DFT results

Mg3BeH4F4 (C2) / r2SCAN / mean distance from Be to its 4 nearest neighbours 1.502 Å / mean distance from Mg to its 4 nearest neighbours 1.835 Å
CdBe$_3$Se$_2$Te$_2$ (C2, monoclinic) / PBEsol / mean distance from Be to its 4 nearest neighbours 2.355 Å / mean distance from Cd to its 4 nearest neighbours 2.665 Å
MgBe3H4F4 (C2) / r2SCAN / mean distance from Be to its 4 nearest neighbours 1.497 Å / mean distance from Mg to its 4 nearest neighbours 1.837 Å
ZnBeTe$_2$ (Cm, monoclinic) / HSE06 / mean distance from Be to its 4 nearest neighbours 2.464 Å
Cd$_4$ZnBeS$_6$ (Cm, monoclinic) / r2SCAN / mean distance from Be to its 4 nearest neighbours 2.138 Å / mean distance from Zn to its 4 nearest neighbours 2.330 Å
BeZnHg4TeSe5 (Cm) / r2SCAN / mean distance from Be to its 4 nearest neighbours 2.317 Å / mean distance from Zn to its 4 nearest neighbours 2.484 Å
MgBeZn4Se2Te4 (Cm) / r2SCAN / mean distance from Be to its 4 nearest neighbours 2.400 Å / mean distance from Mg to its 4 nearest neighbours 2.674 Å